Computed values

RPBE//r2SCAN+rVV10 run on Ge(100)-(2×1) whose dimer atoms each bear one Cl, after 0.8 O per nm² have adsorbed, reaction O(g) → O(surface), A = 1.28 nm² per surface cell (remark: r2SCAN+rVV10 missed its lab check on metals; a rebuilt layer, which a real surface needn't reach) finished: coverage-averaged reaction energy, 0 → this coverage = -4.75 eV